Simulation summary

Formula  System  Functional  Remark  E_form from 0.875 perovskite-type BaTiO3 and 0.125 perovskite-type YAlO3 [meV per formula unit]
Y/Al co-doped BaTiO3 perovskite (1 Y replacing Ba and 1 Al replacing Ti per 8 f.u.)  a single unstressed quasi-random cell  DFT-LDA  not checked against measurements  180.3